{"compound": "monoclinic Sr2ZnGeN", "space_group": "#11", "system": "(0 1 0) slab, 3.8 Å film", "method": "optB88-vdW", "ionization potential [eV]": 2.54}
{"compound": "orthorhombic ordered CdS0.6Se0.4", "space_group": "#71", "system": "(1 0 0) slab, 3.9 Å film", "method": "DFT (PBEsol)", "ionization potential [eV]": 5.61}
{"compound": "orthorhombic BaSrCdPBi", "space_group": "#36", "system": "(1 0 0) slab, 9.2 Å film", "method": "r2SCAN meta-GGA", "ionization potential [eV]": 3.46}
{"compound": "monoclinic PbCdOCl2", "space_group": "#14", "system": "(0 1 0) slab, 12.0 Å film", "method": "DFT (PBEsol)", "ionization potential [eV]": 6.94}
{"compound": "MgBi2Te4", "system": "sheet", "method": "HISS", "ionization potential [eV]": 5.74}
{"compound": "orthorhombic Rb2GeClBr3", "space_group": "#71", "system": "(1 0 0) slab, 12.9 Å film", "method": "HSE06 hybrid DFT", "ionization potential [eV]": 5.16}
{"compound": "tetragonal BaAg2Bi2 intermetallic", "space_group": "#129", "system": "(1 0 0) slab, 4.9 Å film", "method": "r²SCAN+SOC", "ionization potential [eV]": 3.47}
{"compound": "tetragonal ZrGeO4", "space_group": "#141", "system": "(1 1 0) slab, 4.7 Å film", "method": "r²SCAN+rVV10", "ionization potential [eV]": 8.04}
{"compound": "orthorhombic francium rubidium bromide Fr4RbBr5", "space_group": "#71", "system": "(0 1 0) slab, 7.3 Å film", "method": "DFT (PBEsol)", "ionization potential [eV]": 5.61}
{"compound": "ordered Sn0.75Ge0.25SSe", "system": "freestanding sheet", "method": "r²SCAN+D3(BJ)", "ionization potential [eV]": 6.28}
{"compound": "orthorhombic ordered Mg0.4Cd0.2Zn0.4Se", "space_group": "#44", "system": "(1 0 0) slab, 6.2 Å film", "method": "r²SCAN+D3(BJ)", "ionization potential [eV]": 6.05}
{"compound": "trigonal strontium magnesium arsenide SrMg2As2", "space_group": "#164", "system": "(11-20) slab, 8.8 Å film", "method": "HISS", "ionization potential [eV]": 4.82}
{"compound": "TlBr", "space_group": "Cmcm", "system": "sheet, 2 layers", "method": "TM", "ionization potential [eV]": 5.19}
{"compound": "calcium cadmium oxide Ca2CdO3", "system": "(001)-oriented slab, about 10 Å thick ({110} on the underlying cubic axes), with Mg for the outermost Ca", "method": "HSEsol", "ionization potential [eV]": 5.39}
{"compound": "orthorhombic gold tin indium selenide AuSnInSe3", "space_group": "#63", "system": "(1 1 0) slab, 11.5 Å film", "method": "r2SCAN meta-GGA", "ionization potential [eV]": 5.42}
{"compound": "Rb2AsOF5", "space_group": "I4mm", "system": "(100) surface, 5.9 Å film", "method": "r2SCAN meta-GGA", "ionization potential [eV]": 6.46}